formula	symmetry	case	method	remark	result
orthorhombic tritantalum pentanitride	-	Si-on-N substitution, Wyckoff position 8f, coordinated by 4 Ta at 2.12 Å on average	HSE06 hybrid DFT	this charge state isn't settled	distance from the Si atom to its nearest neighbour, N (charge -1) 1.83 Å; displacement of the Si atom from the lattice site (charge -1) 2.27 Å
wurtzite indium mononitride	-	Si-on-In substitution	r2SCAN meta-GGA	-	distance from the Si atom to its nearest neighbour, N (charge +1) 1.80 Å; displacement of the Si atom from the lattice site (charge +1) 0.02 Å
h-boron nitride	P6_3/mmc	Si-on-B substitution	r²SCAN+rVV10	-	distance from the Si atom to its nearest neighbour, N (charge +1) 1.65 Å; displacement of the Si atom from the lattice site (charge +1) 0.82 Å; distance from the Si atom to its nearest neighbour, N (charge 0) 1.67 Å; displacement of the Si atom from the lattice site (charge 0) 0.55 Å; distance from the Si atom to its nearest neighbour, N (charge -1) 1.72 Å; displacement of the Si atom from the lattice site (charge -1) 0.88 Å
ordered Sc0.125Al0.875N	Cm	Si interstitial, ordered phase of the alloy	HSE06 hybrid DFT	the guest may have taken a host atom's site; this charge state isn't settled	distance from the Si atom to its nearest neighbour, N (charge +4) 1.70 Å; distance from the Si atom to its nearest neighbour, N (charge +3) 1.71 Å
hexagonal gallium mononitride	-	Si interstitial	r2SCAN meta-GGA	-	distance from the Si atom to its nearest neighbour, N (charge +4) 1.71 Å; distance from the Si atom to its nearest neighbour, N (charge +2) 1.79 Å; distance from the Si atom to its nearest neighbour, N (charge 0) 1.65 Å